First-principles data

formula  space group  case  method  remark  result
Pt₅NiSnSi₂  I4̄m2  using the Pt₅NiGeSi₂ cell parameters  BEEF-vdW  -  electronic DOS in a window of about ±0.2 eV centered on the Fermi energy 0.339 states/eV per atom
La₂Ni₄ZnGa₃  P4̄m2  -  MVS  -  electronic DOS in a window of about ±0.2 eV centered on the Fermi energy 0.805 states/eV per atom
Sc₆AlSn  P4/mmm  -  r2SCAN-L  -  electronic DOS in a window of about ±0.2 eV centered on the Fermi energy 1.776 states/eV per atom
NbCo₃Si₂  P4/mmm  using the NbCo₃Al₂ cell parameters  LDA  -  electronic DOS in a window of about ±0.2 eV centered on the Fermi energy 0.858 states/eV per atom
Au₂AgSb  P4/mmm  -  BLYP  -  electronic DOS in a window of about ±0.2 eV centered on the Fermi energy 0.362 states/eV per atom; Fermi velocity averaged over the Fermi surface 9.311 10⁵ m/s; single-crystal elastic constant C11 78.36 GPa; single-crystal elastic constant C12 57.47 GPa; single-crystal elastic constant C13 70.40 GPa; single-crystal elastic constant C33 86.43 GPa
V₂Si  I4/mcm  -  AM05  -  electronic DOS in a window of about ±0.2 eV centered on the Fermi energy 1.123 states/eV per atom
ZrPt₂In₅  I4/mmm  using the ZrNi₂In₅ cell parameters  rMS-RPBEl  -  electronic DOS in a window of about ±0.2 eV centered on the Fermi energy 0.235 states/eV per atom
TaAlGe  I4mm  -  SCAN  -  electronic DOS in a window of about ±0.2 eV centered on the Fermi energy 0.762 states/eV per atom; Fermi velocity averaged over the Fermi surface 3.866 10⁵ m/s
Y₂ZrIr₃  P4/mmm  +2% biaxial strain parallel to (001), zero out-of-plane strain  r²SCAN  doubtful  electronic DOS in a window of about ±0.2 eV centered on the Fermi energy 0.543 states/eV per atom; E(ε) − E(0) 15.47 meV atom⁻¹
Cu2In3Bi  Fmm2  -  BEEF-vdW  -  electronic DOS in a window of about ±0.2 eV centered on the Fermi energy 0.441 states/eV per atom
TaRhNi₂  P4/mmm  -  r2SCAN+rVV10  -  electronic DOS in a window of about ±0.2 eV centered on the Fermi energy 0.235 states/eV per atom; Fermi velocity averaged over the Fermi surface 3.209 10⁵ m/s
ordered Sr₀.₅Ca₀.₅P₂  C2  -  r²SCAN  doubtful: the k-mesh, or the interpolation on it, may be too coarse  electronic DOS in a window of about ±0.2 eV centered on the Fermi energy 0.235 states/eV per atom
PdCoO₂ delafossite  -  +3.6% shear deformation between [11̄00] and [0001]  r²SCAN  -  electronic DOS in a window of about ±0.2 eV centered on the Fermi energy 0.135 states/eV per atom
CsInHgSe₂  Cmme  -  GAM  -  electronic DOS in a window of about ±0.2 eV centered on the Fermi energy 0.092 states/eV per atom
CuPbMg2O4  Pmm2  on the lattice of CdPbMg2O4  rev-vdW-DF2  -  electronic DOS in a window of about ±0.2 eV centered on the Fermi energy 0.204 states/eV per atom; spin polarization around the Fermi energy 28.04 %; maximum local spin moment 0.395 Bohr magnetons
ZnGa₃  P4/mmm  +1.5% uniaxial strain parallel to [110]  AM05  -  electronic DOS in a window of about ±0.2 eV centered on the Fermi energy 0.400 states/eV per atom; Fermi velocity averaged over the Fermi surface 11.83 10⁵ m/s